{"compound": "As-substituted ZnTe (F-43m, 1.56% As occupancy on the Te site, 2.8×10²⁰ cm⁻³)", "system": "periodic array of neutral dopants, at the undoped r2SCAN+rVV10 lattice, no spin-orbit coupling", "method": "LAK on r2SCAN geometries", "remark": "the same calculation in HSE06 missed its lab check", "Burstein–Moss shift of the undoped host at the same hole concentration in the rigid-band approximation [eV]": 0.192, "hole optical mass from rigid-band filling of the pure host to the same carrier concentration [m0]": 0.517, "unscreened plasma frequency ħω_p (rigid-band model of the undoped host, same hole density) [eV]": 0.861}
{"compound": "rutile TiO2 with 1 Bi for Ti and 1 interstitial H in 16 formula units", "system": "lowest arrangement found, stress-free, space group P1", "method": "r2SCAN+rVV10", "remark": "not checked against measurements; the rutile cell can't hold a distortion that may lower it", "proportion of the valence band edge derived from oxygen states": 0.59, "proportion of the valence band edge derived from bismuth states": 0.25, "proportion of the valence band edge derived from titanium states": 0.16, "fraction of Ti character at the bottom of the conduction band": 0.95, "fraction of O character at the bottom of the conduction band": 0.05}
{"compound": "CoH(PF3)4* → Co(PF3)4* + H* on I-precovered Co/Si-terminated CoSi(100) (3.8 I/nm²)", "system": "1.56 nm² cell", "method": "rev-vdW-DF2", "remark": "this method missed its lab check on clean surfaces' barriers; the search may have missed a lower arrangement of the layer", "activation energy from the adsorbed reactant [eV]": 0.79}
{"compound": "gas-phase reaction SiF4(thf) → SiF4 + THF", "system": "thf: tetrahydrofuran", "method": "ωB97M-V//PBE0-D3(BJ)", "remark": "not checked against measurements", "reaction enthalpy for bond cleavage at 298 K [kJ mol⁻¹]": 28.6, "G(products) − G(reactants) at 298 K and 1 bar [kJ mol⁻¹]": -16}
{"compound": "Ru diffusion along the coincidence interface of Mo(001) with TiN(001)", "system": "matched at 8:9 surface cells, rotated by 45°, TiN strained by -0.7% and -0.7%", "method": "RPBE", "remark": "the same calculation in r2SCAN missed its lab check; an idealized interface", "substitutional Ru energy relative to the most stable Ru site there [eV]": 0.00, "relative energy of the substitutional Ru–vacancy pair on Mo sites, referenced to the most stable Ru state there [eV]": 0.60, "interstitial or interstitialcy Ru defect energy, with the most stable Ru state there as zero [eV]": 2.09}
{"compound": "the gas-phase oxidative addition Rh(EtCp) + H2O → RhH(EtCp)(OH)", "method": "PBE0-D3(BJ)//ωB97X-D3(BJ)", "remark": "the same calculation in ωB97M-V missed its lab check on activation energies", "TS enthalpy relative to isolated reactants (triplet surface, T = 298 K) [kJ mol⁻¹]": 34.4}
{"compound": "cubic Y2O3", "space_group": "No. 206", "system": "N_O-Vac_Y pair, charge +1, spin 1/2, on the Y site with 6 O at a mean 2.28 Å, about C1 symmetry, nucleus: Y with 6 O at 2.22 to 2.43 Å, 3.62 Å from the atom with the most spin", "method": "DFT-HSE06", "remark": "the isotropic part lacks core polarization", "isotropic part of the ⁸⁹Y hyperfine tensor [MHz]": 1.26, "⁸⁹Y dipolar hyperfine coupling constant T (A∥ = A_iso + 2T) [MHz]": -0.07}
{"compound": "CaF2", "space_group": "No. 225", "system": "O_F-O_F pair, in its lowest form at each charge", "method": "DD-r2SCAN", "remark": "the supercell may bias an open shell's anisotropy; not checked against measurements", "minimum principal component of the elastic dipole tensor, charge state +1, Fermi level at the valence band maximum (positive for expansion) [eV]": 0.8, "median eigenvalue of P_ij for q = +1 and E_F = E_v (positive = lattice expansion) [eV]": 4.1, "P_max(q = +1, E_F = E_VBM), largest eigenvalue of the elastic dipole tensor (positive = expansion) [eV]": 7.9}
{"compound": "Os3(CO)9Se2 as a crystalline solid", "system": "molecular crystal, space group P-1, 2 formula units per primitive cell", "method": "rev-vdW-DF2", "minimum intermolecular Os–O distance [angstrom]": 3.93}
{"compound": "amorphous Ga-Zn oxide (Ga:Zn = 1:5)", "system": "Zn atom (with a share of the trapped electrons; neighbours O at 1.97, 1.98 and 2.16 Å; nearest metal Zn at 2.48 Å; 1.66 Å from the defect) at an O vacancy holding one H (charge -1; as H on metal; the missing O was bonded to 4 Zn; nearest metals Zn at 1.6 Å, Zn at 1.7 Å, Zn at 1.7 Å, Zn at 2.2 Å and Zn at 3.5 Å)", "method": "DFT-r2SCAN", "remark": "such values missed their lab check; a learned potential made the glass; metals trap two of the electrons, and in HSE06 such forms are almost never as stable as charge +1", "nuclear quadrupole coupling constant C_Q of ⁶⁷Zn [MHz]": 19.7, "electric-field-gradient (EFG) asymmetry η": 0.78}
{"compound": "surface reaction HCOOH_ads → HCOO_ads + H_ads on Mo(321) with 3.0 × 10¹⁴ cm⁻² of preadsorbed (CH3)3CN", "system": "1.67 nm² cell", "method": "RPBE//rev-vdW-DF2", "remark": "the layer rearranges into a lower form than its reference; the layer has a lower arrangement that the search missed; counts from the reactant's rearranged layer; the search may have missed a lower arrangement of the layer", "activation energy from the adsorbed reactant [eV]": 0.82}
{"compound": "amorphous In-Ga-Zn oxide (In:Ga:Zn = 1:3:6)", "system": "O atom (neighbours Ga at 1.93 Å (which has 3 O), Zn at 1.98 Å (4 O), Zn at 2.02 Å (4 O), Zn at 2.05 Å (4 O); 3.9 Å from the defect) at an O vacancy holding one H (charge -1; as H on metal; the missing O was bonded to 1 Ga and 3 Zn; nearest metals Ga at 1.8 Å, Zn at 2.0 Å, Zn at 2.0 Å, Zn at 2.6 Å and In at 3.3 Å)", "method": "r2SCAN ΔSCF", "remark": "not checked against measurements; a learned potential made the glass; it may ionize in a larger cell; metals trap two of the electrons, and in HSE06 such forms are almost never as stable as charge +1; without the cell's charged background, about 0.2 eV higher per unit of positive charge", "O 1s binding energy relative to the average for oxygen in the defect-free film [eV]": -0.28}
{"compound": "GeO2 (amorphous)", "system": "reaction Ge-O + NH3 → Ge-NH2 + H-O of one molecule with one Ge-O bond, at one 1.75 Å bond picked for a low transition state, with the attacked Ge bonded to 4 O, and the leaving O to 2 Ge at an angle of 160° to the bond", "method": "rev-vdW-DF2 on r2SCAN+rVV10 geometries", "remark": "the same calculation in r2SCAN+rVV10 missed its lab check on reaction energies; a learned potential made the glass; the product is barely a minimum", "ΔE_rxn (vs. free molecule + empty glass, negative = favourable) [eV]": -0.19}
{"compound": "Hf0.5Zr0.5O2, polar orthorhombic Pca21 structure, O sublattice 1.56% vacant with no charge compensation", "system": "(001) film at 0% biaxial strain, one quasi-random Hf16Zr16O63 cell, uniform polarization reversal with oxygen crossing the cation planes, through Pbcm", "method": "r2SCAN+rVV10", "remark": "this method missed its lab check; real films switch at far lower fields", "intrinsic coercive field from max. dE/dP along the path, forward switching [MV/cm]": 15.3, "intrinsic coercive field from the maximum slope of the switching path, backward [MV/cm]": 15.2}
{"compound": "free-standing (111) slab of polar orthorhombic (Pca21) HfO2 with 10 cation layers", "system": "polar axis c, with 4 H2O taken up on each face and 1 × (H⁺ taken off on the positive face and H⁺ added on the negative face) per 45 Å² cell", "method": "r2SCAN+rVV10", "remark": "not checked against measurements", "layer-resolved ECoN, cation layer 7 from the positive (P+) polar surface": 6.8, "layer-resolved ECoN, cation layer 8 from the positive (P+) polar surface": 6.8, "layer-resolved ECoN, cation layer 9 from the positive (P+) polar surface": 6.8, "layer-resolved ECoN, cation layer 10 from the positive (P+) polar surface": 6.7}
{"compound": "pristine Ru(0001)", "system": "band of the antisymmetric N-C stretch of CH3 bonded to N (mixed with the rock of CH3 bonded to N; the higher in wavenumber of 2 such; 4 modes per cell) at the reacting site after the step Ta(NMe2)5 → Ta(NMe2)4* + NMe2*, 1.0 nm² cell", "method": "rev-vdW-DF2", "remark": "such values missed their lab check in r2SCAN+rVV10; the product may have lower forms", "harmonic freq. (intensity-weighted avg.) [cm⁻¹]": 1134}